First-principles data

| Compound | System | Theory | Remark | ΔG‡(25 °C, largest rise from reactants or any earlier minimum) [kJ mol⁻¹] | log10 of the per-bond transition state theory rate in s⁻¹ at 25 °C in 1 M etchant |
|---|---|---|---|---|---|
| low-k OSG hydrolysis in water with HF assisting (cluster Si(CH$_3$)(OH)$_2$-OSiH$_3$, Si-O bond broken) | 1 M etchant, +3 explicit H2O, direct reaction, no adduct formed | ωB97M-V/C-PCM//B3LYP-D4 | this method missed its lab check | 103.5 | -5.3 |